formula & system & theory & remark & quadrupole coupling C_Q of ¹⁷O [MHz] \\
\hline
amorphous InGaZnO4 of low density (5.24 g/cm³) & O atom (bonded to 1 In, 1 Ga and 1 Zn; 3.98 Å from the defect) at interstitial H (charge +1; as a hydroxyl; nearest metals In at 2.6 Å, In at 2.7 Å, Ga at 3.0 Å, Ga at 3.1 Å and Zn at 3.1 Å) & LAK on r2SCAN geometries & such values missed their lab check; a learned potential made the glass; the sign means little, as η is near 1 & -4.40 \\